First-principles data

## Pd2Si [P-62m, #189], migration of the iridium interstitial
optB86b-vdW on r²SCAN geometries results
remark: not checked against measurements; the whole cell distorts, so it may depend on the cell's size
E_m in the (001) plane: 2.24 eV
activation energy for migration in three dimensions: 2.93 eV
transition-state solution energy of Ir, highest saddle, vs. elemental bulk Ir: 2.95 eV
direct interstitial hopping barrier (no intermediate substitutional configuration): 2.78 eV

## lone iridium atom adsorbed on the (210) plane of its own fcc crystal (Ir), ideal cut
DFT (r2SCAN) results
remark: this method missed its lab check; this ideal face wouldn't be stable in equilibrium
hopping barrier along [001]: 1.31 eV
migration energy barrier transverse to [001]: 1.67 eV

## VN [P-6m2], In migration by the vacancy mechanism, starting from In on N's site and a vacancy of N, whose lowest pair has In moved to V's site
optB86b-vdW on r²SCAN geometries results
remark: not checked against measurements; a structure wasn't relaxed in its final electronic state; an upper bound; activation energies built on it missed their lab check
E_m in the (001) plane: 3.60 eV
upper-bound activation energy for migration in three dimensions: 4.07 eV
highest saddle-point energy for solute jumps, relative to the most stable solute–vacancy pair: 2.01 eV

## AlRu [Pm-3m, #221], vacancy-mediated migration of bismuth, on Al's site, paired with a vacancy of Al
optB86b-vdW on r²SCAN geometries results
remark: not checked against measurements; a structure wasn't relaxed in its final electronic state; an upper bound; activation energies built on it missed their lab check
activation energy for migration in three dimensions: 3.23 eV
highest saddle-point energy for solute jumps, relative to the most stable solute–vacancy pair: 2.83 eV